DFT results

Q: What does GGA-PBEsol give for WMo (space group Pmm2) (-1.2% uniaxial strain along [010])?
A: The d_max from W to its first coordination shell is 2.737 angstrom and the avg. transverse strain ε_T is 0.394 %.